{"compound": "α-quartz SiO2", "system": "Zr_Si-Zr_Si associate, minimum-energy configuration at every charge state", "method": "HSE06 hybrid DFT", "remark": "the pair may not be bound; not checked against measurements", "transition level ε(1+/0) measured from the VBM [eV]": 0.60}
{"compound": "amorphous indium gallium oxide with an atomic In:Ga ratio of 1:1", "system": "Ga atom (bonded to 5 O; 3.52 Å from the defect) at an O vacancy holding one H (charge -1; as H on metal; the missing O was bonded to 2 In and 2 Ga; nearest metals Ga at 1.9 Å, In at 2.1 Å, In at 2.2 Å, Ga at 2.3 Å and Ga at 3.6 Å)", "method": "r2SCAN meta-GGA", "remark": "not checked against measurements; a learned potential made the glass; metals trap two of the electrons, and in HSE06 such forms are almost never as stable as charge +1; without the cell's charged background, about 0.2 eV higher per unit of positive charge; with the core hole its sign may differ", "initial-state Ga 1s core-level binding energy shift relative to the Ga average in the defect-free film [eV]": -0.47, "initial-state Ga 1s core-level binding energy shift relative to the same atom in the defect-free structure [eV]": -0.06}
{"compound": "solid C7H20BNOSi (SMILES [BH3-][N+]1([Si](C)(C)C)CCOCC1)", "system": "P21/c molecular crystal with 4 formula units in the primitive unit cell", "method": "PBE0-D4//rev-vdW-DF2", "remark": "the same calculation in rev-vdW-DF2 missed its lab check on differences between like compounds; melting and decomposition are ignored", "decadic logarithm of the saturation pressure p_sat in Pa at 25 °C": 0.3, "decadic logarithm of the saturation pressure p_sat in Pa at 75 °C": 2.6, "decadic logarithm of the saturation pressure p_sat in Pa at 125 °C": 4.2, "decadic logarithm of the saturation pressure p_sat in Pa at 175 °C": 5.5, "sublimation temperature at 1 Torr vapor pressure [K]": 337}
{"compound": "cubic Y2O3", "system": "Si_Y, Y site in a shell of 6 O, mean radius 2.28 Å, charge states -1 and -2 with net moments of 0 μB and 1 μB respectively, the -1 state being metastable", "method": "DD-r²SCAN", "remark": "it has rearranged away from the named sites; the host also self-traps holes; such values missed their lab check", "vertical emission energy for radiative capture of a hole by the defect in charge state -2 [eV]": 4.40, "E_abs for hole photoemission to the valence band from q = -1 (vertical) [eV]": 6.60}
{"compound": "isolated Si adatom on single-layer WS2", "method": "transition-state theory on PBEsol with r²SCAN+rVV10's prefactor", "remark": "the same calculation in r2SCAN+rVV10 missed its lab check on barriers; the search for paths was incomplete; a saddle lies slightly off the traced path; assumes that the spin changes freely along the path", "site-to-site jump frequency per path along the easiest direction at 25 °C [s⁻¹]": 2.5e+08, "site-to-site jump frequency per path along the easiest direction at 100 °C [s⁻¹]": 1.3e+09, "site-to-site jump frequency per path along the easiest direction at 250 °C [s⁻¹]": 9.2e+09, "site-to-site jump frequency per path along the easiest direction at 400 °C [s⁻¹]": 2.7e+10}
{"compound": "Ni2Si", "space_group": "Pnma, #62", "system": "isolated 0.92 nm thick (010) slab, 5-layer slab at 300 K, current in the [100] direction", "method": "PBEsol on rescaled r²SCAN geometries", "remark": "not checked against measurements", "Sharvin conductance per unit width with E_F shifted by -0.2 eV [G₀/nm]": 5.02, "Sharvin conductance per unit width with E_F shifted by -0.1 eV [G₀/nm]": 5.06, "Sharvin conductance per unit width with E_F shifted by +0.1 eV [G₀/nm]": 9.71, "Sharvin conductance per unit width with E_F shifted by +0.2 eV [G₀/nm]": 9.37}
{"compound": "bare m-ZrO2(001) in a rearranged geometry after 1:2 exchange of oxygen for chlorine at 2.8 O sites/nm²", "system": "simulation cell with a 1.07 nm² cross-section parallel to the surface", "method": "r²SCAN+rVV10", "remark": "a rebuilt layer, which a real surface needn't reach; from a provisional projection", "average Cl–Zr ICOHP of added Cl bonded to 2 Zr [eV]": -3.05, "average covalent bond order ICOBI between Cl and Zr for newly added Cl bonded to 2 Zr": 0.48}
{"compound": "zinc-blende ZnS", "system": "Pb_Zn, net spin moment: 1 μB for charge +1, 0 μB for charge 0", "method": "r2SCAN meta-GGA", "remark": "such values missed their lab check", "PL band width W(0 K) for electron capture by the +1 state [eV]": 0.28, "free-to-bound emission linewidth at 0 K (hole capture in charge state 0) [eV]": 0.24}
{"compound": "NH2NH adsorbed on the Rh(211) surface with 1.7 preadsorbed Cp ligands per nm²", "system": "1.78 nm² of surface per periodic cell", "method": "RPBE//rev-vdW-DF2", "remark": "the same calculation in rev-vdW-DF2 missed its lab check on clean surfaces; the search may have missed a lower arrangement of the layer; the clean surface was searched harder than the layer; the clean surface's cell may differ in width", "change in adsorption energy relative to the clean surface (positive = weaker binding) [eV]": 0.08}
{"compound": "clean Ge(001) 2×1", "system": "reaction AsH3(g) → AsH2* + H* (dissociative adsorption; AsH2 goes to the B atom and H to the Ge atom) at the two atoms of one dimer (bare Ge and bare B), cell cross-section 2.56 nm² parallel to the surface", "method": "RPBE//r²SCAN+rVV10", "remark": "not checked against measurements", "reactant adsorption energy (negative if bound) [eV]": -0.29, "energy change on going from the separated reactants to the product [eV]": -0.89, "E(product, best site found) − E(separated reactants) [eV]": -1.35}
{"compound": "oxygen interstitial (O_i) in a-In-Ga-Zn-O with In:Ga:Zn = 3:1:2", "system": "site hosting a peroxo group at defect charge 0, one O neighboring Zn at 1.99 Å and In at 2.29 and 2.36 Å, its partner In at 2.15 and 2.48 Å, Fermi level at the bottom of the conduction band, with respect to 1/2 O2", "method": "HSE06 hybrid DFT", "remark": "a learned potential made the glass; not checked against measurements, and a related check on crystals missed; one site in one model", "energy of formation for charge state 0 [eV]": 1.18, "energy of formation for charge state -2 [eV]": -0.52}
{"compound": "fluorite CaF2", "system": "F_i-O_F associate, charge -1, C3v symmetry, local vibrational mode: the highest of 3, shared by the defect's O and F", "method": "HSE06 at r²SCAN's lattice", "wave number within the harmonic approximation [cm⁻¹]": 463}
{"compound": "fluorinated monoclinic HfO2(-111), with 18.3 F per nm², then modified (O replaced by 2 F: 2.3 per nm²)", "system": "recoil ejection of HfF2 from the surface, kick along the outward normal to the group HfF2 as a whole, which has 5 Hf-F bonds to the surface and whose Hf lies 1.52 Å below the highest atom, 1.31 nm² cell at 0 K, one trajectory after a recoil of 10.04 eV, the departing fragment being the kicked atoms with any ligands that hung on them, less any that have broken away", "method": "r²SCAN molecular dynamics", "remark": "may be off, as the trajectory didn't conserve energy well", "restoring force on the departing fragment at 231.67 fs [eV/Å]": -2.43, "restoring force on the departing fragment at 292.24 fs [eV/Å]": 0.62, "restoring force on the departing fragment at 370.09 fs [eV/Å]": -2.23}
{"compound": "Si", "system": "Zn_Si-Ge_Si associate, net spin moment: 2 μB for charge 0, 1 μB for charge -1", "method": "r2SCAN meta-GGA", "remark": "the spin is unsure; depends on the cell's size; such values missed their lab check", "PL band width W(0 K) for electron capture by the 0 state [eV]": 0.07}
{"compound": "Pca2_1 ZrO2 (100) slab in vacuum (6 cation layers)", "system": "clean 1×2 slab, polar direction c, 1 V_O and 1 substitutional Mg on Zr sites per 51 Å² cell, dopants in cation layer 1 (surface)", "method": "one-shot HSE06 on r²SCAN+rVV10 orbitals and geometries", "remark": "not checked against measurements; the doped film is only metastable", "E_sol(Mg), rock-salt MgO consumed, monoclinic ZrO2 released [eV per Mg]": 0.191}
{"compound": "clean AlN(10-10) slab", "system": "F atom (in BF2; bonded to B) of reacted BF3 (split into BF2 (on Al and N) and F (on Al)), adsorbed at an areal density of 1.08/nm²", "method": "HSE06 ΔSCF on r²SCAN+rVV10 geometries", "remark": "not checked against measurements; other products may be lower", "F 1s core-electron binding energy shift (ΔCEBE) relative to F bound to B in an isolated BF3 molecule [eV]": -2.32}